{"formula": "Ga2S4Zn", "sg": "P-3m1, No. 164", "case": "lattice fixed to that of ZnIn2S4", "xc": "MGGAC", "directionally averaged hole effective mass (harmonic mean) [m_e]": 0.606}
{"formula": "CuNa5O2Te", "sg": "P4/mmm, No. 123", "case": "shear strain of +2.4% between the [100] and [001] directions", "xc": "r2SCAN", "remark": "doubtful: the cell may not be fully relaxed", "directionally averaged hole effective mass (harmonic mean) [m_e]": 1.278}